Tb2Mn3Cu9P7 (P-6) was studied in DFT (r2SCAN), where its formation energy per atom equals -0.6 eV/atom.
Within DFT (r2SCAN), Ba8Ga7 (P213) is found to have a NN Ga–Ga separation of 2.62 angstrom and a first-neighbor distance r(Ba–Ga) of 3.40 angstrom.
Within r2SCAN+U, barium cobalt tantalate (P-3m1) is found to have a B_0 of 152 GPa.
Within DFT (r2SCAN), SrCdAsH (P6_3mc) is found to have a H 1s PDOS per atom integrated over occupied states of 1.6 and a centroid of the occupied H 1s PDOS (E_VBM = 0) of -3.54 eV.
MnN2F4 (C2/m) was studied in hybrid DFT (HSE06), where its calculated direct band gap equals 3.40 eV.
Hf4Ag3Au (P4mm) was studied in DFT (r2SCAN), where its bare Drude plasma energy equals 3.83 eV, its minimum Drude plasma frequency over polarization directions equals 3.29 eV, its first (lowest) plasmon energy equals 11.99 eV, its solar energy absorption of an opaque layer equals 47 %, its visible transmittance T_vis at a film thickness of 10 nm equals 19 % and its spectral width of the indefinite-permittivity range equals 0.00 eV.
Sr3LaAl8 (P3m1) was studied in DFT (r2SCAN), where its bare Drude plasma energy equals 3.75 eV, its minimum Drude plasma frequency over polarization directions equals 3.64 eV, its first (lowest) plasmon energy equals 12.55 eV, its Q_LSP (−ε′/ε″) at 633 nm equals 0.25, its solar energy absorption of an opaque layer equals 36 % and its visible transmittance T_vis at a film thickness of 10 nm equals 23 %.
YRu4B4 (I4_1/acd) was studied in DFT (r2SCAN), where its Bader volume averaged over Y sites equals 13.2 Å^3, its Bader volume averaged over Ru sites equals 14.8 Å^3 and its Bader volume averaged over B sites equals 7.9 Å^3.